Simulation summary

Compound	Space group	Case	Theory	Remark	top zone-centre optical mode [1/cm]
AlCl3 (aluminum chloride)	R-3	at 4.5 GPa	CHGNet 0.3.0+D3(BJ) (machine-learned potential)	without LO-TO splitting	424
Ga2AlN2As	P3m1	at 2 GPa	DFT (PBEsol)	without LO-TO splitting	690